{"formula": "hydroxylated m-ZrO2(-111) with 4.5 bridging OH/nm²", "case": "aniline adsorbed, cell footprint 1.33 nm²", "xc": "r2SCAN+rVV10", "remark": "includes a rearrangement of the surface", "minimum N(molecule)–Zr(surface) distance [Å]": 2.45, "minimum H(molecule)–O(surface) distance [Å]": 1.93, "net Bader charge of the adsorbed molecule [e]": 0.06}